compound, system, functional, remark, equilibrium trap charge state with EF at Ev of a-ZrO2 [e], "equilibrium defect charge in the n-type limit, EF = EC of amorphous ZrO2 [e]"
"O vacancy next to 2 substitutional N on 2 neighboring O sites, near the interface of amorphous ZrO2 on amorphous Al2O3", "in the amorphous Al2O3, 0.1 Å away from interface 1", TASK, one site in one model; shallow levels aren't counted; involves a charge at which two N have bonded as N2 or its anion; a nearby site is lower; a lower state of another sort isn't counted; the defect moves or rebonds away from this site; includes a wider rearrangement of the stack, 6, -2
O vacancy near the amorphous ZrO2/amorphous SiO2 interface, "in the amorphous ZrO2, 0.3 Å away from interface 1", r2SCAN, one site in one model; shallow levels aren't counted; a lower structure may be missing, 2, 0.00